Al4P2AsSb in Amm2, neutral Al vacancy (next to 2 P and 2 Sb), 32-atom cell / r2SCAN+D3(BJ) / calculated highest occupied to lowest unoccupied eigenvalue gap: 0.000 eV
VPt3, (001)-oriented film, ~9 Å thick ({0001} of the parent hexagonal lattice), outermost Pt replaced by Rh / DFT (PBEsol) / density of states N(E) averaged over approximately E_F ± 0.2 eV: 1.201 states/eV per atom
CrTiCN in P-1 / hybrid DFT (HSE06) / density of states N(E) averaged over approximately E_F ± 0.4 eV: 0.084 states/eV per atom / highest spin magnetic moment among all atomic sites: 2.380 μ_B
ScNiGa4 in P21/m, point defect Cd_Ga (2-fold site), substitution level 1/16 / hybrid DFT (HSE06) / density of states N(E) averaged over approximately E_F ± 0.4 eV: 0.241 states/eV per atom